Calculated properties

tritin tetraoxide (#14) by r²SCAN → volume 16.8 Å³ per atom
Sc3Zr (I4/mmm), (101) surface by GGA-PBE → surface energy 1.36 J/m²